Simulation summary

triclinic Li4As2O7 (lithium pyroarsenate) (space group P-1); r2SCAN; E_form -1.94 eV atom⁻¹
orthorhombic SiAsS (space group Pnna); optB86b-vdW; E_form -0.37 eV atom⁻¹